formula & case & method & remark & energy of the transition state less that on the clean surface, both relative to the gas [eV] \\
\hline
reaction MoCp(CO)2(NO)* + O* → MoCp(CO)(NO)* + CO2* on Mo(321) precovered with 10.8 O per nm² & surface cell area 1.67 nm² & r²SCAN+rVV10//rev-vdW-DF2 & the same calculation in rev-vdW-DF2 missed its lab check on clean surfaces' barriers; the barrier may be too high, as the path starts above the reactants' lowest state; the layer rearranges into a higher form than its reference, and a lower one may exist; the clean surface's cell may differ in width; the clean surface's value is doubtful & 4.52 \\
the reaction MoO2Cl* → MoO2* + Cl* on Si-terminated Mo3Si(110) precovered with 8.9 O per nm² & 1.35 nm² cell & rev-vdW-DF2 & this method missed its lab check on clean surfaces' barriers; the layer has a lower arrangement that the search missed; the surface itself rearranges; the layer rearranges into a higher form than its reference, and a lower one may exist & 0.68 \\